DFT results

At the HSE06 level, the Ta_Hf–H_i pair in monoclinic HfO2 (P21/c, No. 14) (charge +1, spin 1/2, about C1 symmetry, nucleus: Hf with 7 O at 2.04 to 2.24 Å, 3.41 Å from the atom with the most spin) (remark: this charge is never the stable one) shows a spin density integrated over the atom's Voronoi cell of 0.004 electrons and an integrated d spin density inside the atomic PAW sphere of 0.003 electrons.

According to HSE06, Cd_Si in 4H-SiC (P63mc, No. 186) (4H polytype, charge +1, spin 3/2, on the hexagonal site of Si, about C3v symmetry, nucleus: Si with 4 C at 1.86 to 1.88 Å, 1.86 Å from the atom with the most spin, mean of 3 alike, the higher in isotropic coupling's size of 2 such) has a spin density integrated over the atom's Voronoi cell of 0.007 electrons, a net s-electron spin within the atom's projector augmented-wave sphere of -0.003 electrons, an integrated p spin density inside the atomic PAW sphere of -0.004 electrons and an integrated d spin density inside the atomic PAW sphere of 0.009 electrons.